First-principles data

r²SCAN+rVV10 predicts that a substitutional tungsten impurity at the yttrium site (WY) in A-type Y2O3 (P-3m1) (1 in 18) has a calculated widest gap near the Fermi level of 2.223 eV and a calculated gap between filled and empty levels of 1.944 eV. As measured, undoped Y2O3 (Ia-3) has a band gap of 5.5 eV.
DFT-HSE06 predicts that a neutral native mercury interstitial (Hg(i)) in ordered Mg0.125Cd0.75Hg0.125Te (P1) (32-atom cell) has a calculated widest gap near the Fermi level of 0.941 eV and a calculated gap between filled and empty levels of 0.941 eV.
DFT-HSE06 gives the neutral cadmium vacancy (VCd) (site 2 of 2) in Cd4HfSnO8 (P2/m) (28-atom cell) a calculated widest gap near the Fermi level of 2.354 eV and a calculated gap between filled and empty levels of 0.405 eV.
evGW0@r²SCAN predicts that a substitutional boron impurity at the carbon site (BC) in K2MgC2O6 (R-3m) (1 in 8) has a calculated widest gap near the Fermi level of 4.906 eV.
HISS predicts that antifluorite Mg2Ge (Fm-3m) has a calculated widest gap near the Fermi level of 0.684 eV and a calculated gap between filled and empty levels of 0.684 eV. As measured, Mg2Ge (Fm-3m) has a band gap of 0.54 eV (antifluorite, 298 K).
DD-RSH-CAM gives LiCrP2O7 (P21) a calculated widest gap near the Fermi level of 8.390 eV, a calculated gap between filled and empty levels of 8.390 eV and a largest spin moment on one atom of 2.658 μB.
optPBE-vdW predicts that a substitutional chlorine impurity at the selenium site (ClSe) (next to 2 Hf and 1 Te) in a sheet of HfTeSe4 (1 in 24) has a calculated widest gap near the Fermi level of 1.056 eV and a calculated gap between filled and empty levels of 0.000 eV.
DFT-r2SCAN predicts that a neutral silicon-on-aluminum antisite (SiAl) in SrAlSiN3 (P21) (48-atom cell) has a calculated widest gap near the Fermi level of 3.852 eV and a calculated gap between filled and empty levels of 0.000 eV.
HISS predicts that a substitutional silicon impurity at the gallium site (SiGa) in ordered In0.375Ga0.125Al0.5P (P3m1) (1 in 4) (remark: doubtful) has a calculated widest gap near the Fermi level of 1.177 eV, a net spin moment of the cell of 0.500 μB and a largest spin moment on one atom of 0.029 μB.
B3PW91 gives a neutral S vacancy (3-fold site) in K2TiS3 (C2/c) (24-atom cell) a calculated widest gap near the Fermi level of 2.029 eV and a calculated gap between filled and empty levels of 1.129 eV.
DFT-HSE06 gives a substitutional phosphorus impurity at the nitrogen site (PN) (site 3 of 6) in ordered Sc0.5Al0.5N (Pm) (1 in 12) a calculated widest gap near the Fermi level of 1.252 eV and a calculated gap between filled and empty levels of 1.252 eV.
SCAN gives post-perovskite MgSiO3 a calculated widest gap near the Fermi level of 5.925 eV and a calculated gap between filled and empty levels of 5.925 eV. In experiments on MgSiO3 (enstatite, Pbca), the band gap is 8.8 eV (300 K, normal-incidence specular reflectance).
DFT-HSE06 predicts that CaMgF4 (C2/c) has a calculated widest gap near the Fermi level of 9.294 eV and a calculated gap between filled and empty levels of 9.294 eV.
DFT-HSE06 gives the neutral sulfur vacancy (VS) in AlPSSe3 (P1) (36-atom cell) a calculated widest gap near the Fermi level of 2.426 eV and a calculated gap between filled and empty levels of 2.426 eV.
DFT-HSE06 gives a neutral I interstitial in KGeO6I (P312) (54-atom cell) (remark: doubtful: a hybrid seldom loses a moment, so this one has probably kept a false state from its start) a calculated widest gap near the Fermi level of 2.552 eV, a calculated gap between filled and empty levels of 0.000 eV, a net spin moment of the cell of 0.000 μB and a largest spin moment on one atom of 0.000 μB.
DFT-HSE06 gives GaAl2BP4 (P3m1) a calculated widest gap near the Fermi level of 1.579 eV and a calculated gap between filled and empty levels of 1.579 eV.